compound, case, method, remark, result
reaction Ru(acac)3* → Ru(CH₃C(O)CHC(CH₂)O)(acac)2* + H* on Ru(101̄5) precovered with 8.9 H per nm², "1.69 nm² cell, acac: acetylacetonate", harmonic transition-state theory on RPBE//rev-vdW-DF2, "may be too fast, as any rise to the separated fragments isn't counted; the reactant is unbound in this method, so this means little", "200 °C forward rate constant, log10(k/s⁻¹) 12.4; 300 °C forward rate constant, log10(k/s⁻¹) 12.4; 400 °C forward rate constant, log10(k/s⁻¹) 12.5"
the reaction SiHF* → SiH* + F* on Ir(100), -, harmonic transition-state theory on RPBE//rev-vdW-DF2, -, "200 °C forward rate constant, log10(k/s⁻¹) -3.9; 300 °C forward rate constant, log10(k/s⁻¹) -1.1; 400 °C forward rate constant, log10(k/s⁻¹) 0.9; lg(k_rev/s⁻¹) at 300 °C, site-normalised, unit coverages 2.2"
the reaction HCOOH* → COOH* + H* on Mo(110) precovered with 1.7 (CH3)3CN per nm², 1.75 nm² cell, harmonic transition-state theory on r²SCAN+rVV10//rev-vdW-DF2, the same calculation in rev-vdW-DF2 missed its lab check on clean surfaces' barriers, "200 °C forward rate constant, log10(k/s⁻¹) 11.1; 300 °C forward rate constant, log10(k/s⁻¹) 11.6; 400 °C forward rate constant, log10(k/s⁻¹) 11.9; lg(k_rev/s⁻¹) at 300 °C, site-normalised, unit coverages 4.8"
the reaction CH2C(O)CHC(CH2)O* + O* → CH2C(O)CHC(CH)O* + OH* on Rh(100), -, harmonic transition-state theory on r²SCAN+rVV10//rev-vdW-DF2, the same calculation in rev-vdW-DF2 missed its lab check on barriers, "log10 k_fwd (s⁻¹ per site, unit coverages) at 200 °C -0.7; log10 k_fwd (s⁻¹ per site, unit coverages) at 300 °C 1.6; log10 k_fwd (s⁻¹ per site, unit coverages) at 400 °C 3.3; lg(k_rev/s⁻¹) at 300 °C, site-normalised, unit coverages 3.8"
reaction Mo(CH3NCH2)(N(CH3)2)3* → Mo(N(CH3)2)3* + CH3NCH2* on Mo/Si-terminated tetragonal MoSi2(110), -, harmonic transition-state theory on r²SCAN+rVV10//rev-vdW-DF2, the same calculation in rev-vdW-DF2 missed its lab check on barriers, "200 °C forward rate constant, log10(k/s⁻¹) 2.9; 300 °C forward rate constant, log10(k/s⁻¹) 4.8; 400 °C forward rate constant, log10(k/s⁻¹) 6.1; lg(k_rev/s⁻¹) at 300 °C, site-normalised, unit coverages -5.4"